{"compound": "Re2W2TeSSe6", "space_group": "Pm", "method": "DFT (LDA)", "remark": "doubtful: it includes the strain energy of another functional's geometry", "mixing energy relative to WReSSe3 and WReTeSe3 in the Pmn21 structure [meV per atom]": 2.418}